Calculated properties

- HZO in Pc, monoclinic, Ti dopant on a Hf site complexed with a Mg dopant on a Hf site, ordered alloy, ground-state structure in each charge state: HSE06 (remark: not checked against measurements) formation energy relative to the unstrained crystal at -1.5% hydrostatic volume strain, charge -2, Fermi energy at the valence band edge -27 meV, formation energy relative to the unstrained crystal at +1.5% hydrostatic volume strain, charge -2, Fermi energy at the valence band edge 0 meV, change in defect formation energy at -2% biaxial strain in the (001) plane for charge state -2, with the Fermi level at the VBM -182 meV, change in defect formation energy at +2% biaxial strain in the (001) plane for charge state -2, with the Fermi level at the VBM -42 meV, formation energy change ΔE$_{form}$ at the VBM for defect charge -2 (uniaxial stress ∥ [100], -1% strain) -38 meV, formation energy change ΔE$_{form}$ at the VBM for defect charge -2 (uniaxial stress ∥ [100], +1% strain) 9 meV
- 4H-silicon carbide, Be dopant on a Si site complexed with an As dopant on a Si site, charge-state-specific ground-state geometry: HSE06 (remark: not checked against measurements) change in defect formation energy at -1.5% volumetric strain under hydrostatic deformation, charge state 0 28 meV, change in defect formation energy at +1.5% volumetric strain under hydrostatic deformation, charge state 0 -34 meV, formation energy at -2% (001) biaxial strain relative to the unstrained crystal, q = 0 5 meV, formation energy at +2% (001) biaxial strain relative to the unstrained crystal, q = 0 -96 meV, change in defect formation energy at -1% strain under uniaxial stress along [100] for charge state 0, most favorable orientation -8 meV, change in defect formation energy at +1% strain under uniaxial stress along [100] for charge state 0, most favorable orientation -27 meV
- zinc-blende GaAs in F-43m, C on As's site next to Se on As's site, in its lowest form at each charge: HSE06 change in defect formation energy at -1.5% volumetric strain under hydrostatic deformation, charge state 0 -173 meV, change in defect formation energy at +1.5% volumetric strain under hydrostatic deformation, charge state 0 165 meV, strain-induced change in formation energy of the defect in charge state 0, most favourable orientation, (001) biaxial strain of -2% -280 meV, strain-induced change in formation energy of the defect in charge state 0, most favourable orientation, (001) biaxial strain of +2% 229 meV, change in defect formation energy at -1% strain under uniaxial stress along [110] for charge state 0, most favorable orientation -70 meV, change in defect formation energy at +1% strain under uniaxial stress along [110] for charge state 0, most favorable orientation 50 meV
- C in Fd-3m, Mg on C's site next to N on C's site, in its lowest form at each charge: HSE06 formation energy relative to the unstrained crystal at -1.5% hydrostatic volume strain, charge -1, Fermi energy at the valence band edge 445 meV, formation energy relative to the unstrained crystal at +1.5% hydrostatic volume strain, charge -1, Fermi energy at the valence band edge -438 meV, formation energy shift for q = -1 at E$_{F}$ = E$_{V}$ under -2% in-plane biaxial strain on (001), energetically preferred orientation 872 meV, formation energy shift for q = -1 at E$_{F}$ = E$_{V}$ under +2% in-plane biaxial strain on (001), energetically preferred orientation -1306 meV, ΔE$_{form}$ (-1% strain, uniaxial stress ∥ [110], q = -1, E$_{F}$ at VBM, most stable orientation) 196 meV, ΔE$_{form}$ (+1% strain, uniaxial stress ∥ [110], q = -1, E$_{F}$ at VBM, most stable orientation) -328 meV